According to HSE06 at r2SCAN's lattice, C on As's site next to interstitial H in cubic BAs (F-43m) (charge -1, C3v symmetry, local vibrational mode: the highest of 7 found about its light atoms, mainly a stretch of B-H) (remark: further local modes may be missing; rough, as the stretch pulls hard on its neighbours) has a vibrational wavenumber in the harmonic approximation using a cell with 64 sites and a single k point of 2168 1/cm. At the r2SCAN ΔSCF level, amorphous-phase In2O3 (defect-free, quenched sample 5) (remark: such values missed their lab check; a learned potential made the glass) shows a change in the mean O 1s − In 3d binding energy difference relative to crystalline In2O3 of -0.15 eV.